DFT results

[r2SCAN+rVV10] freestanding Hf0.5Zr0.5O2 membrane with (110) faces and 8 cation layers, derived from the monoclinic P21/c polymorph, Hf and Zr in alternate planes, with 3 HCl taken up on each face per 38 Å² cell (remark: not checked against measurements; sensitive to the arrangement of H): mean d(cation–OH) for OH bonded to 3 cations on the face with higher E_vac = 2.27 Å, average Bader charge of OH bridging 3 cations on the termination with the higher vacuum level = -0.68 e, average bond length of 1-fold cation-coordinated H2O at the termination with the higher vacuum level = 2.16 Å, mean q_Bader of H2O bound to 1 cation (face with higher E_vac) = -0.01 e